Calculations on Ac2SbI2 [P-3m1] with rev-vdW-DF2 yield a volume of 42.5 Å³ per atom.